Calculated properties

Formula  Symmetry  Case  Theory  Remark  Result  experiment
HfTi3C2  Pm  -  HSE06  -  density of states within about 0.2 eV of the Fermi energy 0.494 states/eV per atom  -
ZnInGaGeN4  #6  -  r²SCAN  -  Ge-site bond length averaged over the 4 nearest neighbours 1.897 angstrom  -
ordered MoSe1.5Te0.5  #187  -  PBEsol+SOC  doubtful  hole effective mass mh* harmonically averaged over directions 1.000 m0  -
yttrium orthoaluminate  #161  cell parameters taken from BiAlO3  DD-RSH-CAM  -  computed lowest direct band-gap energy E_dir 8.265 eV  -
potassium bifluoride  #166  -  r2SCAN+D3(BJ)  -  ΔHf -2.43 eV per atom  KHF2 (I4/mcm): formation enthalpy -927.7 kJ/mol (298.15 K)
BeHg3TeS3  #160  under uniaxial strain of -2.4% in the [1-100] direction, other dimensions fixed  HSE06  -  computed energy gap 1.22 eV  -
Sn2AuI7  #2  -  r²SCAN  -  ρ_calc 5.450 g/cm³; avg. NN distance rNN 2.851 angstrom; a 4.635 angstrom; b-axis length 7.554 angstrom; lattice parameter c 12.38 angstrom; mean bond length at the Sn site for 8-fold coordination 3.430 angstrom  -
Ba2AlNbO6  Fm-3m  -  AM05  doubtful  electron band mass 0.98 m0  -